Simulation summary

La3Pt2NiIn3 (P31m), neutral vacancy on the indium sublattice, supercell of 27 atoms; DFT (r2SCAN); average outward displacement of the defect's nearest neighbors 0.018 Å; maximum displacement of a host atom from its unrelaxed position 0.195 Å
Rb2CuAuCl6 (I4/mmm); DFT (LDA); electron band mass 0.48 m₀
ScRhNiSi3 (C2/m), tin-on-silicon substitution (3-fold site), 1 out of 24; r2SCAN+rVV10; mean density of states in a window of roughly ±0.4 eV centred on E_F 0.349 states/eV per atom
Sr3FeN3 (P63/m), neutral Fe vacancy, 28-atom cell; PBEsol+DMFT; highest long-lived on-site d-electron moment in the paramagnetic (PM) phase 1.995 μ_B; max. instantaneous d moment 2.419 μ_B
KAgF4 (potassium tetrafluoroargentate(III)) (I4/mcm), mercury-on-silver substitution, 1 out of 4; HLE17; total spin moment per cell 1.002 μ_B; maximum site-projected spin moment 0.241 μ_B
Ti4Nb4Zn (I4/mmm); PET-MAD-S 1.6 (machine-learned potential); compression modulus 122 GPa
Sr2CuGe2O7 (P-421m), (100) surface plane, thickness t = 4.1 Å; DFT (r2SCAN); average nearest-neighbor distance 1.892 Å; slab thickness d between the centres of the outermost atoms 2.525 Å; shortest interatomic distance d_min 1.720 Å
TaMo3Se8 (Pm); DFT (LDA) (remark: doubtful: it includes the strain energy of another functional's geometry); ΔE_f -0.75 eV atom⁻¹
gamma′-TaCo3; DFT (r2SCAN); mean density of states in a window of roughly ±0.4 eV centred on E_F 0.801 states/eV per atom
CaCu3Sn4O12 (Im-3), neutral O vacancy, 40-atom cell; hybrid DFT (HSE06); calculated widest band gap in the vicinity of the Fermi level 0.841 eV; calculated energy gap between occupied and unoccupied states 0.803 eV; total spin moment per cell 6 μ_B; maximum site-projected spin moment 0.747 μ_B
MnCo3PtNi3 (Pmm2), iron-on-platinum substitution, 1 out of 4; DFT-PBEsol; substitution energy E_sub -0.01 eV
Ti4GeC2Bi (P-6m2), (11-20) surface plane, thickness t = 4.7 Å; DFT (r2SCAN); mean density of states in a window of roughly ±0.2 eV centred on E_F 0.459 states/eV per atom
Sc4N2Te3 (Pnma); DFT-PBEsol; calculated widest band gap in the vicinity of the Fermi level 0.930 eV; calculated energy gap between occupied and unoccupied states 0.930 eV
Sr2Zr3O8 (C2/m), H substituting for O (site 1 of 3), 1 in 16; hybrid DFT (HSE06); a 11.83 Å; lattice parameter b 6.647 Å; unit-cell parameter c 5.435 Å; average distance from the dopant site to its 3 nearest neighbors 2.238 Å; volume change per atom 0.419 %
Ca3AuIn3Ge2 (P-62m); DFT (r2SCAN); a 7.374 Å; unit-cell parameter c 4.494 Å; density 6.332 g/cm3; average nearest-neighbor distance 2.917 Å; shortest interatomic distance d_min 2.823 Å
Sc6BiSb2Se3 (C2/m); r2SCAN+D3(BJ)+SOC; ΔE_f -1.45 eV atom⁻¹
SrMg5P4 (P-3m1), neutral interstitial strontium, supercell of 40 atoms; hybrid DFT (HSE06); calculated widest band gap in the vicinity of the Fermi level 1.619 eV; calculated energy gap between occupied and unoccupied states 0.000 eV
TiW3 (Immm), (010) surface plane, thickness t = 4.4 Å; MS-B86bl (remark: doubtful: it includes the strain energy of another functional's geometry); γ_surf 3.01 J m⁻²
HfAuAl (P63/mmc); PET-OMat-S (machine-learned potential); ΔE_f -0.55 eV atom⁻¹
Nb4W5Mo (P4/mmm); AM05; mean density of states in a window of roughly ±0.2 eV centred on E_F 0.506 states/eV per atom
BaCaS2 (P63/mmc); DD-RSH-CAM+SOC; calculated widest band gap in the vicinity of the Fermi level 3.677 eV; calculated energy gap between occupied and unoccupied states 3.677 eV
Mo2VO6 (P42/mnm), (001) surface, 12.5 Å film; DFT-PBEsol; calculated E_g 0.00 eV
HfTiSe2Te2 (Cm), sheet, 2 layers; rVV10; cleavage energy E_cl 0.44 J m⁻²
Mg4PtCu (I422), neutral platinum-on-copper antisite defect, supercell of 48 atoms; hybrid DFT (HSE06); mean density of states in a window of roughly ±0.4 eV centred on E_F 0.333 states/eV per atom